Formula; Case; Method; Remark; Result
w-aluminium nitride; B-N pair (B_Al–N_i), charge state -1; r2SCAN; -; "Bader charge of Al (mean over 2 atoms 3.1 Å from the defect's centre) 2.40 e; Bader charge of Al (one atom 3.2 Å from the defect's centre) 2.40 e; Bader charge of N (mean over 2 atoms 3.2 Å from the defect's centre) -2.39 e; Bader charge of Al (mean over 2 atoms 3.6 Å from the defect's centre) 2.39 e; Bader charge of N (mean over 2 atoms 4.4 Å from the defect's centre) -2.40 e"
clean (0001) face of Al2O3 in the alpha phase; "surface Al atom (bonded to 3 O, and to Cl of the adsorbate; 0.2 Å above the adsorbate-free surface's top heavy atom) beside intact adsorbed Cl2, surface concentration Γ = 0.73 nm⁻²"; r²SCAN on r²SCAN+rVV10 geometries; at best metastable, as a reacted form is lower; "Bader charge of Al (ground state) 2.46 e; Bader charge of Al (with the core hole, counting its charge) 2.88 e"